DFT results

C at the Σ5 (001) twist grain boundary in bcc Mo, one solute atom per 0.99 nm²
functional: RPBE
remark: only its sign in r2SCAN was checked against measurements
Δ(2γ_int) per solute atom in the Rice-Wang model, solute at its most stable site on either fracture surface (negative = embrittling): 0.06 eV